DFT results

| Compound | Symmetry | Case | Functional | Lowest direct QP gap from one-shot GW on HSE06 with spin-orbit interaction included [eV] | Eg^dir − Eg (HSE06+G0W0, with SOC) [eV] |
|---|---|---|---|---|---|
| rhombohedral HgCdSeS | R3m, rhombohedral | start: HSE06 | G0W0@HSE06 (with r2SCAN's spin-orbit coupling added) | 0.91 | 0.00 |
| orthorhombic BaCaSi | Pnma, orthorhombic | start: HSE06 | G0W0@HSE06 (with r2SCAN's spin-orbit coupling added) | 0.84 | 0.00 |
| triclinic La4Se7S | P1, triclinic | start: HSE06 | G0W0@HSE06 (with r2SCAN's spin-orbit coupling added) | 1.69 | 0.76 |
| monoclinic ZnPSeS2 | C2/m, monoclinic | start: HSE06 | G0W0@HSE06 (with r2SCAN's spin-orbit coupling added) | 3.69 | 0.37 |
| trigonal Au2InGaO4 | P-3m1, trigonal | start: HSE06 | G0W0@HSE06 (with r2SCAN's spin-orbit coupling added) | 3.06 | 1.65 |
| cubic HfO2 | Fm-3m, cubic | start: HSE06 | G0W0@HSE06 (with r2SCAN's spin-orbit coupling added) | 6.24 | 0.00 |
| trigonal Mg2ZnAs2 | P3m1, trigonal | start: HSE06 | G0W0@HSE06 (with r2SCAN's spin-orbit coupling added) | 1.73 | 0.28 |
| orthorhombic Ag2SiO3 | P212121, orthorhombic | start: HSE06 | G0W0@HSE06 (with r2SCAN's spin-orbit coupling added) | 2.83 | 0.00 |